DFT results

HSE06 predicts that Ga on Cu's site in Cu2Ga2Se3S in C2 (remark: further charges may be stable) has a transition level (+2/0) above E_v of 1.15 eV and a transition level (+2/0) below E_c of 0.39 eV.

r2SCAN with HSE06 band edges gives Be at the Al position in rock-salt aluminum nitride (remark: further charges may be stable) a number of unpaired electrons in the 0 charge state of 1 and a number of unpaired electrons in the -1 charge state of 0.00.